Crystal	Symmetry	System	Method	Remark	Result
CuHfSi4Zr	Cmcm, No. 63	-	HISS	-	density of states N(E) averaged over approximately E_F ± 0.4 eV 0.200 states/eV per atom
Ag2AuPt(11-20)	P-6m2, No. 187	4.2 Å thick film	DFT (r2SCAN)	-	surface energy per unit area 1.34 J/m²
AuInZr(10-10)	P-62m, No. 189	18.7 Å thick film	HISS	-	calculated E_gap 0.00 eV
LiNiSO4F	P-1	neutral O interstitial, 32-atom cell	PBEsol+DMFT	-	largest long-lived d-shell local moment in the paramagnetic state 1.908 μ_B; max. instantaneous d moment 1.933 μ_B
MgRu2Sn2	P4/mbm, No. 127	neutral antisite Mg on the Ru sublattice, 30-atom supercell, referenced to the pure elements	hybrid DFT (HSE06)	doubtful: it includes the strain energy of another functional's geometry	E_form 1.10 eV
CaMnNiP2	I-4m2	-	MACE-MPA-0 (machine-learned potential)	-	compression modulus 85 GPa
YB2C2	I4/mcm	Ta substituting for Y, 1 in 8	DFT (r2SCAN)	-	density of states N(E) averaged over approximately E_F ± 0.4 eV 0.157 states/eV per atom
Ga8P3As5	Cm	N substituting for P (site 3 of 3), 1 in 6	DFT-LDA	doubtful: it includes the strain energy of another functional's geometry	substitution energy 0.77 eV
CrB-type NbB	Cmcm	O substituting for B, 1 in 14	r2SCAN+rVV10	-	density of states N(E) averaged over approximately E_F ± 0.4 eV 0.292 states/eV per atom
InGa2AlAs4	C2/m	-	DFT (r2SCAN)	-	lattice parameter along the a axis 14.31 angstrom; b 3.803 angstrom; lattice parameter c 6.601 angstrom
ordered Hf0.5Ti1.5Mn(101)	P4/mmm, No. 123	5.7 Å thick film	DFT (PBEsol)	doubtful	net magnetic moment μ 0.19 μ_B/atom
Ag2Co3Rh	P1, No. 1	-	DFT (PBEsol)	-	density of states N(E) averaged over approximately E_F ± 0.4 eV 0.960 states/eV per atom; degree of spin polarisation around E_F -50.25 %; largest atomic spin magnetic moment 1.806 μ_B